Calculated properties

With r²SCAN, we obtain for a ScTi3N4(201) slab in Cmmm a vacuum work function of 2.50 eV.

With r²SCAN, we obtain for a PbPtTe(100) slab in P2_13 a vacuum work function of 4.45 eV.